DFT results

Task: estimate the r2SCAN+rVV10 result for a surface F atom (bonded to Al; 0.4 Å above the adsorbate-free surface's top heavy atom) beside intact adsorbed ClF3 on amorphous Al2O3 with a surface fluorine density of 7.2 nm⁻² (adsorbed at a surface density of 0.90 × 10¹⁴ per cm²) (remark: one small patch, and a learned potential made the glass; the surface is metastable, as it has a lower form; partly dissociated, with a bond stretched by over 18%; a bond of the surface opens).
Answer: bond length F-Al 1.72 Å